Simulation summary

Within HSE06-D3//r²SCAN+rVV10, iPrOH adsorbed on fluorinated anatase TiO2(101), with 5.2 terminal F and 5.2 bridging F per nm² (molecular adsorption, coverage 0.86 nm⁻²) (remark: not checked against measurements) is found to have a ΔE_ads (negative means binding) of -0.58 eV.

Cu_Zn at an a-type edge threading dislocation in zinc oxide (ZnO) in #186 (Burgers vector 1/3⟨11-20⟩, line along [0001], glide plane (1-100), core structure: 8 ring, one defect per 10.4 Å of line) was studied in HSE06 on r²SCAN geometries (remark: the same calculation in r2SCAN missed its lab check in Si), where its defect–dislocation interaction energy at defect charge q = 0, with attraction counted as positive equals 0.71 eV.